orthorhombic CuAsF4 [Cmmm], at 9 GPa / PBE (remark: doubtful) / density of states within about 0.2 eV of the Fermi energy 0.471 states/eV per atom
cubic PtNiSi (platinum nickel silicide) [F-43m] / PBE / density of states within about 0.2 eV of the Fermi energy 0.512 states/eV per atom / average Fermi velocity 5.624 10⁵ m/s
rutile NbO2 [P42/mnm] / r2SCAN+rVV10 / density of states within about 0.2 eV of the Fermi energy 0.462 states/eV per atom
cubic MnFe intermetallic [Pm-3m] / revTPSS / density of states within about 0.2 eV of the Fermi energy 1.094 states/eV per atom / average Fermi velocity 3.174 10⁵ m/s / spin polarisation near the Fermi level 51.84 % / maximum local spin moment 1.557 μB
trigonal Ge2SbGaTe5 [P3m1], +3% biaxial strain in the (0001) plane / LDA (remark: doubtful) / density of states within about 0.2 eV of the Fermi energy 0.223 states/eV per atom
TiHfGe2Si2 [C2] / LDA / density of states within about 0.2 eV of the Fermi energy 0.355 states/eV per atom
Tb2BiO2 [I4/mmm], -3% biaxial strain in the (100) plane / WC / density of states within about 0.2 eV of the Fermi energy 2.356 states/eV per atom / spin polarisation near the Fermi level -94.32 % / maximum local spin moment 5.862 μB
monoclinic RhCu2Al6 intermetallic [P2/m] / LDA / density of states within about 0.2 eV of the Fermi energy 0.321 states/eV per atom
α-Ta2C [P-3m1], -1.5% biaxial strain in the (0001) plane / revPBE (remark: doubtful: the k-mesh, or the interpolation on it, may be too coarse) / density of states within about 0.2 eV of the Fermi energy 0.230 states/eV per atom / average Fermi velocity 4.081 10⁵ m/s
orthorhombic AuCuSn2 intermetallic [Pnnm], +2% uniaxial strain along [010] / SCAN / density of states within about 0.2 eV of the Fermi energy 0.312 states/eV per atom
cubic LiPtAuGa intermetallic [F-43m] / PBEsol / density of states within about 0.2 eV of the Fermi energy 0.327 states/eV per atom / average Fermi velocity 10.12 10⁵ m/s / c11 126.7 GPa / c12 139.2 GPa / c44 42.61 GPa
fluorite-type Al2Pt [Fm-3m] / PBEsol / density of states within about 0.2 eV of the Fermi energy 0.394 states/eV per atom / average Fermi velocity 9.947 10⁵ m/s / G_H 41.17 GPa / modulus of elasticity (Hill average) 112.4 GPa / c11 184.8 GPa / c12 115.3 GPa